DFT results

1. U2RhIn8 (P4/mmm): PBEsol+SOC (remark: not the ground state) net moment 0.38 μB per atom
2. NiCO₅ (P1), ↑↑↓↓ spin order: DFT (LDA) net moment 0.00 μB per atom
3. Pb₂FeNbO₆ (Fm-3m), uniaxially strained by +2.4% along [110], zero transverse strain: MVS (remark: not the ground state) net moment 0.50 μB per atom
4. MnCl₃ (manganese(III) chloride) (R-3): TPSS net moment 1.00 μB per atom
5. ReF₆ (rhenium hexafluoride) (R-3), under 1 GPa pressure: rVV10 net moment 0.14 μB per atom
6. MnRu₄Pb₃ (I4/mmm), under biaxial strain of -0.8% in the (001) plane: hybrid DFT (HSE06) net moment 0.00 μB per atom
7. TaNiCo₄ (F-43m), keeping the TaIrCo₄ lattice: DFT (PBEsol) (remark: doubtful) net moment 0.70 μB per atom
8. AuNiF₆ (R-3): DFT (PBEsol) net moment 0.13 μB per atom
9. MnBeSe2 (I-42d): DFT (PBEsol) (remark: not the ground state) net moment 1.25 μB per atom
10. Na₂CoSe₂ (Ibam), uud spin arrangement: DFT (PBEsol) net moment 0.19 μB per atom
11. Mn₃Co₅ (Pmm2): DFT (PBEsol) net moment 0.22 μB per atom
12. NaAgMnTe₂ (Cm), under 1 GPa pressure: DFT (PBEsol) net moment 0.00 μB per atom